{"compound": "SnGe2Si5", "space_group": "I-42m", "system": "Sb_Si (next to 4 Si), 1 in 25", "method": "DFT (LDA)", "remark": "doubtful: it includes the strain energy of another functional's geometry", "substitutional energy [eV]": 1.05}
{"compound": "Mn-Co compound Mn3Co2", "space_group": "C2/m", "system": "(100) surface plane, 8.2 Å film", "method": "DFT-PBEsol", "remark": "doubtful", "mean density of states in a window of roughly ±0.2 eV centred on EF [states/eV per atom]": 1.679}
{"compound": "WRh5", "space_group": "P-62m", "system": "neutral W-on-Rh antisite (next to 10 Rh and 2 W), 36-atom cell", "method": "DFT-r2SCAN", "mean outward displacement of first-shell atoms from the defect site [Å]": -0.009, "maximum host-atom displacement [Å]": 0.058}
{"compound": "TaSi2 (tantalum disilicide)", "space_group": "P3212", "method": "SCAN", "mean density of states in a window of roughly ±0.4 eV centred on EF [states/eV per atom]": 0.290}
{"compound": "(100) Ag2Al2SSe3 surface", "space_group": "C2", "system": "5.4 Å film", "method": "DFT-r2SCAN", "IP [eV]": 6.35}
{"compound": "RbI3 (rubidium triiodide)", "space_group": "Pnma", "method": "DFT (LDA)", "remark": "doubtful: it includes the strain energy of another functional's geometry", "enthalpy of formation [eV/atom]": -1.15, "observed": "formation enthalpy = -82.8 kcal/mol (298 K)"}
{"compound": "Y2Al3Si2", "space_group": "C2/m", "system": "(100) surface, 5.0 Å film", "method": "HISS", "remark": "doubtful: it includes the strain energy of another functional's geometry", "surface energy per unit area [J/m2]": 1.29}
{"compound": "sodium aluminum selenide (NaAlSe2)", "space_group": "I-42d", "system": "(110) surface plane, 7.0 Å film", "method": "PBEsol+D3", "EA [eV]": 2.62}
{"compound": "LaPdGa", "space_group": "P31m", "system": "Al substituting for Ga, 1 in 9", "method": "PET-OMAD-S (machine-learned potential)", "substitutional energy [eV]": 0.10}
{"compound": "yttrium indium telluride (Y10In3Te3)", "space_group": "P-62m", "system": "Te_Y× (next to 3 In, 2 Te and 10 Y), 32-atom cell", "method": "DFT (LDA)", "mean density of states in a window of roughly ±0.4 eV centred on EF [states/eV per atom]": 0.890}
{"compound": "titanium vanadium molybdenum carbide (Ti3VMoC5)", "space_group": "Cm", "method": "PET-OMAD-S (machine-learned potential)", "enthalpy of formation [eV/atom]": -0.70}
{"compound": "La2OSe2", "space_group": "Cmc21", "method": "DFT-HSE06", "calculated lowest direct bandgap [eV]": 2.929}
{"compound": "Rb3NbSeSTe2", "space_group": "Cm", "method": "DFT-HSE06", "elastic-constant Debye temperature TD [K]": 114.4}
{"compound": "(100) Pb3Sn2S4Se surface", "space_group": "I4mm", "system": "8.3 Å film", "method": "DFT-HSE06", "remark": "doubtful: the cells may differ in a second way, such as a distortion that only some of them made, so their differences needn't come from the stated change", "calculated lowest direct bandgap [eV]": 1.518}
{"compound": "CoTeS2", "space_group": "R-3m", "system": "P_S, 7.14% P", "method": "HSE12s", "remark": "doubtful: the cells may differ in a second way, such as a distortion that only some of them made, so their differences needn't come from the stated change", "mean density of states in a window of roughly ±0.4 eV centred on EF [states/eV per atom]": 0.179}
{"compound": "indium tin antimonide (InSnSb)", "space_group": "R3m", "method": "r²SCAN+SOC", "mean density of states in a window of roughly ±0.2 eV centred on EF [states/eV per atom]": 0.412}